DFT results

## ordered YNiGe0.5Si0.5 (P-6m2)
r²SCAN results
relative change in magnetic moment per unit volumetric strain, (dM/M)/(dV/V): -6.84
bulk modulus B: 99.5 GPa